Crystal	Space group	System	Method	Remark	Result
the gas-phase protolysis Mo(OH)3Cl + H2O → Mo(OH)4 + HCl	-	-	PW6B95-D3(BJ)//ωB97X-D3(BJ)	the same calculation in ωB97M-V missed its lab check on transition metals' reaction enthalpies	reaction enthalpy at 298 K 73.7 kJ/mol
amorphous Ga-Zn oxide (Ga:Zn = 1:1)	-	Zn atom (neighbours O at 1.93, 1.98, 2.23 and 2.36 Å; H at 1.69 Å; nearest metal Zn at 2.74 Å; 1.69 Å from the defect) at interstitial H (charge -1; as H on metal; nearest metals Zn at 1.7 Å, Zn at 1.7 Å, Zn at 2.8 Å, Zn at 3.1 Å and Ga at 3.2 Å)	r2SCAN meta-GGA	such values missed their lab check; a learned potential made the glass; usually not the lowest form at this charge	quadrupole coupling C_Q of ⁶⁷Zn 22.4 MHz; field-gradient asymmetry η 0.58
Ru(CH$_3$)$_2$Cl$_2$ + Al(CH$_3$)$_3$ → Ru(CH$_3$)$_3$Cl + Al(CH$_3$)$_2$Cl ligand-exchange transition state in the gas phase	-	triplet channel, reaction step 2 of 2	ωB97X-D3(BJ)	-	Ru-Cl distance (bond that the reaction breaks) 2.67 Å; Ru-Cl Mayer bond order (bond that the reaction breaks) 0.37; Al-C distance (bond that the reaction breaks) 2.15 Å; Al-C Mayer bond order (bond that the reaction breaks) 0.50; Ru-C distance (bond that the reaction forms) 2.23 Å; Ru-C Mayer bond order (bond that the reaction forms) 0.62
gaseous Nb(SiCl2CH3)(CH3)2Cl2	-	-	ωB97X-D3(BJ)	-	dipole moment 2.75 D
C	Fd-3m	Mg on C's site next to Sn on C's site, charge +1, spin 1/2, about Cs symmetry, nucleus: C with 4 C at 1.53 to 1.54 Å, 2.37 Å from the atom with the most spin, mean of 2 alike	PBEsol on HSE06 geometries	-	isotropic ¹³C hyperfine coupling a 6.54 MHz; axial ¹³C hyperfine coupling b (A∥ = a + 2b) 2.02 MHz; net spin on the atom (in its Voronoi cell) 0.014 electrons
alpha-quartz GeO2	P3121	Al on Ge's site next to F on O's site, charge +1, spin 1/2, about C1 symmetry, nucleus: Ge with 4 O at 1.73 to 1.74 Å, 3.54 Å from the atom with the most spin	PBEsol on HSE06 geometries	HSE06, which gave the structure, may spread the hole too far; the isotropic part lacks core polarization	isotropic ⁷³Ge hyperfine coupling a 2.61 MHz; axial ⁷³Ge hyperfine coupling b (A∥ = a + 2b) -0.05 MHz
gaseous W(vtms)(CO)4	-	name: tetracarbonyl(vinyltrimethylsilane)tungsten	ωB97M-V//ωB97X-D3(BJ)	not checked against measurements	vertical ionization energy 7.29 eV; adiabatic ionization energy (the cation is rearranged) 7.01 eV; vertical electron affinity 0.35 eV; adiabatic electron affinity (the anion is rearranged) 1.50 eV; anion vertical detachment energy (the anion is rearranged) 2.30 eV
amorphous mixed oxide of indium, gallium and zinc in the atomic proportions 2:3:1	-	O atom (bonded to 1 In and 2 Ga; to 1 In, 2 Ga and 1 Zn without the defect; 3.01 Å from the defect) at interstitial H (charge +1; as a hydroxyl; nearest metals Ga at 2.4 Å, Ga at 2.6 Å, In at 2.7 Å, Ga at 2.8 Å and Ga at 3.0 Å)	HSE06 on r2SCAN geometries	such values missed their lab check; a learned potential made the glass	quadrupole coupling C_Q of ¹⁷O 5.44 MHz
gaseous NiCl	-	name: nickel monochloride	binary-encounter-Bethe (BEB) theory on G0W0 levels//ωB97X-D3(BJ)	not checked against measurements; an electronic state is unsure	peak total electron-impact ionization cross section 7.52 Å²; electron energy at the peak of the ionization cross section 98 eV
wurtzite AlN	P63mc	Ca on Al's site next to O on N's site, in its lowest form at each charge	DD-r2SCAN	not checked against measurements	transition level above valence band (+1/0) 1.06 eV; pressure coefficient of the transition level's height above the valence band (+1/0) -1 meV/GPa; pressure coefficient of the transition level's depth below the conduction band (+1/0) 44 meV/GPa
first intermediate formed when OH⁻ cleaves the Si-Si bond of Si(SiH$_3$)(OH)$_2$-SiH$_3$ (a cluster model of silicon) in aqueous solution	-	2 further explicit waters, etchant at 1 mol/L, associative path; at this point: adduct	B3LYP-D4/C-PCM	-	Si-Si distance (bond to the leaving group) 2.367 Å
the transition state of the gas-phase protolysis MoOF4 + CH3CH(CH3)OH → MoO(CH3CH(CH3)O)F3 + HF	-	singlet path	ωB97X-D3(BJ)	-	H-F distance (forming bond) 1.19 Å; H-F Mayer bond order (forming bond) 0.44
Nb(CH$_3$)$_3$Cl$_2$ on Si-terminated NbSi$_2$(10-12) with 7.8 Cl atoms per nm² preadsorbed	-	lateral cell area: 1.53 nm²	RPBE//rev-vdW-DF2	the same calculation in rev-vdW-DF2 missed its lab check on clean surfaces; the surface itself rearranges; an adsorbed state may be short-lived; the layer has a lower arrangement that the search missed	adsorption energy (negative if bound) 0.30 eV
α-Al2O3	R-3c	Os on Al's site, charge +1, spin 1, about C1 symmetry, nucleus: Al with 6 O at 1.85 to 1.97 Å, 3.3 Å from the atom with the most spin	HSE06 hybrid DFT	not fully relaxed; the isotropic part lacks core polarization	isotropic ²⁷Al hyperfine coupling a 7.85 MHz; axial ²⁷Al hyperfine coupling b (A∥ = a + 2b) 1.10 MHz
zinc-blende gallium arsenide	-	B-for-Ga substitution complexed with a Zn-for-Ga substitution, charge -1, Cs symmetry, local vibrational mode: the highest of 3	RPBE at r2SCAN's lattice	-	harmonic wavenumber (64-site cell, one k-point) 540 cm-1
boron nitride	F-43m	Mg-for-B substitution complexed with a Si-for-B substitution, charge +1, spin 1/2, about Cs symmetry, nucleus: B with 4 N at 1.55 to 1.57 Å, 2.7 Å from the atom with the most spin	HSE06 hybrid DFT	in a test radical the isotropic part was over 25% off the all-electron value	principal ¹¹B hyperfine value (smallest in size) -2.98 MHz; principal ¹¹B hyperfine value (middle in size) -4.58 MHz; principal ¹¹B hyperfine value (largest in size) -5.42 MHz; core-polarization part of the isotropic ¹¹B hyperfine coupling 0.51 MHz
iridium monosilicide	Pnma	interstitial Al atom	PBEsol on r2SCAN geometries	not checked against measurements	solution energy (against bulk Al) 1.49 eV
borosilicate glass with an atomic ratio B:Si = 4:15 (modeled as Si$_{30}$B$_8$O$_{72}$)	-	reaction Si-O + HCl → Si-Cl + H-O of one molecule with one Si-O bond, in the final state of the reaction at Si in 4-fold O coordination, cleaving a typical 1.61 Å bond to O that linked 2 Si at an angle of 144°	r2SCAN+rVV10	the glass is a bond-switching model	distance from the attacked Si to the leaving O 2.63 Å; distance from the attacked Si to the molecule's Cl 2.02 Å; distance from the molecule's Cl to the transferred H 3.26 Å; distance from the leaving O to the transferred H 0.97 Å
zinc-blende InP	F-43m	Zr migration by the interstitial mechanism, path: the lowest for long-range travel, charge +4	r2SCAN meta-GGA	-	migration barrier 2.39 eV
bare anatase TiO2(101)	-	reaction H2O → OH* + H* (dissociative adsorption), 1.16 nm² cell	HSE06-D3(BJ)//r2SCAN+rVV10	r2SCAN+rVV10 missed its lab check on barriers	activation barrier (from the adsorbed state) 0.74 eV; transition-state energy (relative to the separated reactants) -0.19 eV; reverse barrier 0.34 eV
clean Co(0001) surface	-	Ge atom (bonded to 4 Co of the surface) of reacted GeCl4 (split into Ge (on Co) and 4 × Cl (on Co)), surface coverage 1.19 nm⁻²	RPBE ΔSCF on r2SCAN+rVV10 geometries	not checked against measurements; a 3p hole stands in for the 3d one; other products may be lower	core-level Ge 3d5/2 binding-energy shift (relative to Ge bonded to 4 Cl in gaseous GeCl4, after adding the adsorbate-free surface's work function) -5.79 eV
the aqueous cleavage of the Si-Si bond of Si(SiH3)2(OH)-SiH3 (a cluster model of silicon) by OH⁻	-	6 further explicit waters, etchant at 1 mol/L, associative path	LC-ωPBE-D3(BJ)/SMD//B3LYP-D4	this method missed its lab check; the change with temperature is unreliable	log10 of the Eyring rate per bond in s⁻¹ (80 °C, 1 mol/L of etchant) 4.5
near-interfacial In_i defect in an a-Al$_2$O$_3$/a-InGa$_3$Zn$_2$O$_8$ stack	-	a-InGa$_3$Zn$_2$O$_8$, 1.7 Å from interface 1, bonding 5 O (charge +3) / 3 O + 1 Zn (charge +1)	HISS	one site in one model; the glass itself may hold the carrier; includes a wider rearrangement of the stack; not converged with the cell's size; the same calculation in HSE06 missed its lab check	transition level above valence band of amorphous InGa3Zn2O8 (+3/+1) 3.29 eV
amorphous In-Zn oxide (In:Zn = 2:1)	-	H atom (neighbours Zn at 1.81 Å (which has 3 O), In at 1.85 Å (4 O); nearest O at 2.52 and 2.64 Å) at interstitial H (charge -1; as H on metal; nearest metals Zn at 1.8 Å, In at 1.9 Å, Zn at 2.3 Å, Zn at 2.9 Å and In at 3.5 Å)	r2SCAN meta-GGA	such values missed their lab check, which had only other elements; a learned potential made the glass; usually not the lowest form at this charge	quadrupole coupling C_Q of ²H 0.059 MHz; field-gradient asymmetry η 0.23